Task: estimate the r²SCAN result for LaSi3N5 (P212121).
Answer: powder SHG coefficient 2.48 pm/V, maximum SHG coefficient d for parallel pump and harmonic polarizations 3.39 pm/V and nonlinear optical Miller delta δM 0.039 pm/V